According to HSE06 on r2SCAN geometries, a Ga atom (bonded to 4 O; 2.63 Å from the defect) at an O vacancy (charge +2; the missing O was bonded to 2 Ga and 1 Zn; nearest metals Ga at 2.1 Å, Zn at 2.2 Å, Ga at 2.6 Å, Zn at 3.0 Å and In at 3.2 Å) in amorphous InGaZnO4 (remark: such values missed their lab check; a learned potential made the glass) has a ⁷¹Ga QCC (C_Q) of 19.0 MHz. At the r2SCAN level, a Ga atom (bonded to 4 O at 1.82 to 1.87 Å) (the higher in coupling of 2 such) in indium gallium oxide (amorphous, 1 In per 5 Ga) (defect-free, melt-quenched sample 2) (remark: such values missed their lab check; a learned potential made the glass) shows a ⁷¹Ga QCC (C_Q) of 21.2 MHz and an asymmetry parameter of the nuclear quadrupole interaction of 0.37. At the LAK on r2SCAN geometries level, a Ga atom (bonded to 5 O at 1.90 to 1.97 Å) (the higher in coupling of 2 such) in Ga2O3 in the amorphous state (defect-free, melt-quenched sample 2) (remark: such values missed their lab check; a learned potential made the glass) shows a ⁷¹Ga QCC (C_Q) of 17.3 MHz. At the HSE06 on r2SCAN geometries level, a Ga atom (bonded to 4 O at 1.82 to 1.87 Å) in amorphous In-Ga-Zn oxide (In:Ga:Zn = 3:1:2) (defect-free, quenched sample 3) (remark: such values missed their lab check; a learned potential made the glass) shows a ⁷¹Ga QCC (C_Q) of 14.3 MHz. According to HSE06 on r2SCAN geometries, a Ga atom (with a share of the trapped electrons; neighbours O at 1.91, 1.94 and 2.02 Å; nearest metal Zn at 2.48 Å; 1.62 Å from the defect) at an O vacancy (charge 0; the missing O was bonded to 1 Ga and 2 Zn; nearest metals Ga at 1.6 Å, Zn at 1.6 Å, Zn at 2.8 Å, Zn at 3.0 Å and Zn at 3.3 Å) in amorphous In-Ga-Zn oxide (In:Ga:Zn = 2:1:1) (remark: such values missed their lab check; a learned potential made the glass) has a ⁷¹Ga QCC (C_Q) of -26.5 MHz and an asymmetry parameter of the nuclear quadrupole interaction of 0.84. According to HSE06 on r2SCAN geometries, a Ga atom (bonded to 4 O; 3.09 Å from the defect) at an O vacancy holding two H (charge +2; as one H on metal and a hydroxyl; the missing O was bonded to 2 Ga and 2 Zn; nearest metals Ga at 1.8 Å, Zn at 2.6 Å, Zn at 2.9 Å, Ga at 3.0 Å and Zn at 3.1 Å) in gallium zinc oxide (amorphous, 1 Ga per 1 Zn) (remark: such values missed their lab check; a learned potential made the glass) has a ⁷¹Ga QCC (C_Q) of -14.0 MHz. At the HSE06 on r2SCAN geometries level, a Ga atom (neighbours O at 1.87, 1.90, 1.92 and 2.02 Å; H at 1.67 Å; nearest metal Zn at 2.92 Å; 1.68 Å from the defect) at an O vacancy holding one H (charge +1; as H on metal; the missing O was bonded to 3 In and 1 Ga; nearest metals Ga at 1.7 Å, In at 2.3 Å, In at 2.6 Å, In at 2.7 Å and In at 3.3 Å) in amorphous 3:1:1 indium-gallium-zinc oxide (remark: such values missed their lab check; a learned potential made the glass) shows a ⁷¹Ga QCC (C_Q) of 6.8 MHz and an asymmetry parameter of the nuclear quadrupole interaction of 0.51. At the HSE06 on r2SCAN geometries level, a Ga atom (neighbours O at 1.78, 1.80 and 1.85 Å; H at 1.78 Å; nearest metal Zn at 3.04 Å; 1.78 Å from the defect) at an O vacancy holding one H (charge -1; as H on metal; the missing O was bonded to 1 Ga and 3 Zn; nearest metals Ga at 1.8 Å, Zn at 1.9 Å, Zn at 2.2 Å, Zn at 2.6 Å and Zn at 3.3 Å) in amorphous 1:3:6 indium-gallium-zinc oxide (remark: such values missed their lab check; a learned potential made the glass; metals trap two of the electrons, and in HSE06 such forms are almost never as stable as charge +1) shows a ⁷¹Ga QCC (C_Q) of 28.9 MHz and an asymmetry parameter of the nuclear quadrupole interaction of 0.83. At the r2SCAN level, a Ga atom (bonded to 4 O; 3.94 Å from the defect) at an O vacancy (charge +2; the missing O was bonded to 2 In and 1 Ga; nearest metals Ga at 2.0 Å, In at 2.0 Å, In at 2.9 Å, In at 3.4 Å and Ga at 3.5 Å) in amorphous In-Ga-Zn oxide (In:Ga:Zn = 1:2:1) (remark: such values missed their lab check; a learned potential made the glass; includes a lasting rearrangement of the glass) shows a ⁷¹Ga QCC (C_Q) of 6.8 MHz and an asymmetry parameter of the nuclear quadrupole interaction of 0.39. According to r2SCAN, a Ga atom (neighbours O at 1.82, 1.87 and 1.89 Å; H at 1.57 Å; nearest metal Ga at 2.85 Å; 1.57 Å from the defect) at an O vacancy holding one H (charge +1; as H on metal; the missing O was bonded to 2 Ga and 1 Zn; nearest metals Ga at 1.8 Å, Zn at 2.0 Å, Ga at 2.5 Å, Zn at 3.1 Å and Ga at 3.3 Å) in gallium zinc oxide (amorphous, 2 Ga per 1 Zn) (remark: such values missed their lab check; a learned potential made the glass) has a ⁷¹Ga QCC (C_Q) of 21.2 MHz and an asymmetry parameter of the nuclear quadrupole interaction of 0.70. At the HSE06 on r2SCAN geometries level, a Ga atom (bonded to 4 O; 3.61 Å from the defect) at an O vacancy holding one H (charge -1; as H on metal; the missing O was bonded to 1 In and 2 Ga; nearest metals Ga at 1.5 Å, Ga at 1.7 Å, In at 2.7 Å, Zn at 3.1 Å and In at 3.5 Å) in amorphous 1:3:2 indium-gallium-zinc oxide (remark: such values missed their lab check; a learned potential made the glass; metals trap two of the electrons, and in HSE06 such forms are almost never as stable as charge +1) shows a ⁷¹Ga QCC (C_Q) of 17.6 MHz. At the r2SCAN level, a Ga atom (bonded to 4 O; 3.04 Å from the defect) at an O vacancy holding two H (charge 0; as two H on metals; the missing O was bonded to 2 In and 1 Ga; nearest metals Ga at 1.9 Å, In at 2.1 Å, In at 2.2 Å, Ga at 3.6 Å and In at 3.7 Å) in indium gallium oxide (amorphous, 1 In per 1 Ga) (remark: such values missed their lab check; a learned potential made the glass; the sign means little, as η is near 1) shows a ⁷¹Ga QCC (C_Q) of 17.8 MHz and an asymmetry parameter of the nuclear quadrupole interaction of 0.99. According to HSE06 on r2SCAN geometries, a Ga atom (bonded to 4 O; 2.93 Å from the defect) at interstitial H (charge -1; as H on metal; nearest metals In at 1.9 Å, Ga at 2.4 Å, In at 2.6 Å, Ga at 2.9 Å and In at 3.0 Å) in amorphous In-Ga oxide (In:Ga = 2:1) (remark: such values missed their lab check; a learned potential made the glass; usually not the lowest form at this charge) has a ⁷¹Ga QCC (C_Q) of 14.6 MHz. According to LAK on r2SCAN geometries, a Ga atom (bonded to 5 O; to 4 O without the defect; 3.21 Å from the defect) at an O vacancy (charge 0; the missing O was bonded to 1 In and 2 Ga; nearest metals Ga at 1.6 Å, Ga at 1.8 Å, In at 2.2 Å, Ga at 3.2 Å and Ga at 3.5 Å) in indium gallium oxide (amorphous, 1 In per 2 Ga) (remark: such values missed their lab check; a learned potential made the glass) has a ⁷¹Ga QCC (C_Q) of 16.7 MHz.